Ir(Si) in sinoite (Si2ON2) was studied in r2SCAN, where its Q_Bader(Ir), q = +2 equals 1.71 e, its Q_Bader(Ir), q = +1 equals 1.58 e, its Q_Bader(Ir), q = 0 equals 1.37 e, its Q_Bader(Ir), q = -2 equals 0.58 e, its Q_Bader(Ir), q = -3 equals 0.23 e and its Q_Bader(Ir), q = -4 equals -0.20 e.